r²SCAN gives FeCo₂Ir₉ (P4/mmm) a total magnetic moment per atom of 0.00 μ_B/atom.
r²SCAN predicts that Sr₂Cu₃O₅ (Cmmm) has a ΔE to next VB (same spin) of 0.29 eV.
r²SCAN with spin–orbit coupling gives Rb₄NaI₅ (R3̄m) a magnitude of the valence-band spin splitting of 0.00 meV, a VB spin-splitting coefficient α of 0.00 eV Å, a SOC-induced conduction-band spin splitting of 0.00 meV and a CB spin-splitting coefficient α of 0.00 eV Å.
r²SCAN+U+rVV10 gives RbVBr₅ (Imm2) a Bader volume averaged over Rb sites of 29.8 Å³, a Bader volume averaged over V sites of 10.1 Å³ and a Bader volume averaged over Br sites of 40.8 Å³.
r²SCAN predicts that LaPdZn₂In (Imm2) has a λ at the reflectance dip of 430 nm and a reflectivity at the dip wavelength of 44 %.
r²SCAN+U predicts that KNiGa₂(PO₄)₃·2H₂O (C2/c) has a nearest-neighbour H–O distance of 0.98 angstrom, a nearest-neighbour P–O distance of 1.51 angstrom, a nearest-neighbour Ga–O distance of 1.84 angstrom, a nearest-neighbour Ni–O distance of 2.00 angstrom and a nearest-neighbour K–O distance of 2.85 angstrom.
r²SCAN predicts that Li₄CaN₂ (I4₁/amd) has a valence-band separation Ev1 − Ev2 of 0.09 eV.
r²SCAN gives Sr₂NiPdIn₄ (Amm2) a resistivity × MFP, worst axis of 24.7 ×10⁻¹⁶ Ω m².
r²SCAN+rVV10 predicts that C₇H₅ONS (P2₁) has a nearest-neighbour H–N distance of 1.02 angstrom, a nearest-neighbour C–H distance of 1.08 angstrom, a nearest-neighbour C–N distance of 1.35 angstrom, a nearest-neighbour C–O distance of 1.37 angstrom, a dNN(C–C) of 1.38 angstrom and a nearest-neighbour C–S distance of 1.65 angstrom.
r²SCAN gives Pd₇AgP₂ (I4/mmm) an absorptive part ε2 of the interband dielectric function averaged from 800 to 2500 nm of 39.
r²SCAN+U+rVV10 predicts that NaMo₆Cl₁₃ (P1̄) has a Vzz(Na) of -0.59 ×10²¹ V/m², an EFG asymmetry (Na) of 0.99, a Na quadrupolar coupling magnitude of 1.49 MHz and a highest-frequency Na NQR line of 0.859 MHz.
r²SCAN+rVV10 gives AgScTe2 (R3m) an electron mass m* in the basal (ab) plane of 0.53 m₀ and an electron mass parallel to the c-axis of 0.81 m₀.